At the r2SCAN meta-GGA level, a Ta$_{3}$B$_{4}$(010) slab (Immm, No. 71) shows a vacuum work function of 4.1 eV.
According to r2SCAN meta-GGA, the (111) surface of LaPd (Cmcm) has a vacuum work function of 2.9 eV.
According to r²SCAN+rVV10, a Li$_{2}$CuP(0001) slab (P6$_{3}$/mmc, No. 194) has a vacuum work function of 1.6 eV.
According to r2SCAN meta-GGA, a Ni$_{5}$GaAl$_{2}$(100) slab (I4/mmm, No. 139) (no spin) has a vacuum work function of 4.8 eV.
According to r²SCAN+rVV10, the (101) surface of In6Te7 (P21/m) has a vacuum work function of 5.0 eV.
According to r2SCAN meta-GGA, a Pr$_{2}$Al$_{2}$Ge(010) slab (Immm, No. 71) has a vacuum work function of 3.6 eV.
At the r2SCAN meta-GGA level, a Hf$_{2}$Ni$_{2}$Pd(111) slab (P4/mbm, No. 127) (no spin) shows a vacuum work function of 3.9 eV.
According to r2SCAN meta-GGA, a Nb$_{2}$B$_{3}$(151) slab (Cmcm, No. 63) has a vacuum work function of 3.9 eV.
At the r2SCAN meta-GGA level, a Ru$_{3}$Os(20-21) slab (P6$_{3}$/mmc, No. 194) shows a vacuum work function of 5.0 eV.
At the r2SCAN meta-GGA level, a δ-Ni$_{5}$Ga$_{3}$(110) slab (no spin) shows a vacuum work function of 4.7 eV.
According to r2SCAN meta-GGA, a HfCu$_{2}$P$_{2}$(10-13) slab (P-3m1, No. 164) has a vacuum work function of 4.4 eV.
According to r2SCAN meta-GGA, a NiZnSb$_{2}$(02-21) slab (P-3m1, No. 164) (no spin) has a vacuum work function of 4.5 eV.
According to DFT-LDA, a Ta$_{5}$Mo(103) slab (P4/mmm, No. 123) has a vacuum work function of 5.0 eV.
According to r2SCAN meta-GGA, the (201) surface of Mn2Al2As (C2/m) has a vacuum work function of 4.1 eV.
At the r2SCAN meta-GGA level, a Mn$_{2}$Al$_{2}$Sb(11-1) slab (C2/m, No. 12) shows a vacuum work function of 4.3 eV.
At the r2SCAN meta-GGA level, a L21 Ni$_{2}$TaAl(331) slab (no spin) shows a vacuum work function of 4.6 eV.
According to r2SCAN meta-GGA, a HoRh$_{2}$(100) slab (Fd-3m, No. 227) has a vacuum work function of 3.7 eV.
According to r2SCAN meta-GGA, the (121) surface of LaMn2B6 (Immm) (no spin) has a vacuum work function of 3.8 eV.
According to r2SCAN meta-GGA, an AcGe$_{2}$(107) slab (I4$_{1}$/amd, No. 141) has a vacuum work function of 3.6 eV.
At the r2SCAN meta-GGA level, a FeSi-type RhSn(210) slab shows a vacuum work function of 4.6 eV.
At the r²SCAN+D4 level, a SbTeSe$_{4}$(001) slab (P2/m, No. 10) shows a vacuum work function of 5.4 eV.
At the r²SCAN+rVV10 level, a Sn$_{5}$S$_{7}$(20-1) slab (C2/m, No. 12) shows a vacuum work function of 4.4 eV.
At the r2SCAN meta-GGA level, a PrNiGe$_{3}$(101) slab (Cmmm, No. 65) (no spin) shows a vacuum work function of 3.7 eV.
According to r2SCAN meta-GGA, an YB$_{4}$(111) slab (P4/mbm, No. 127) has a vacuum work function of 3.1 eV. In experiments on YB4 (phase not stated), the work function is 3.45 eV (1890 K, effective work function, approximate, thermionic emission).